Compound	Space group	Theory	Mixing enthalpy with respect to F4̄3m InP and F4̄3m AlP [meV per atom]
tetragonal ordered Al₀.₅In₀.₅P	P4̄m2	MACE-MPA-0 (machine-learned potential)	9.682
cubic ordered Al₀.₂₅In₀.₇₅P	P4̄3m	MACE-MPA-0 (machine-learned potential)	4.987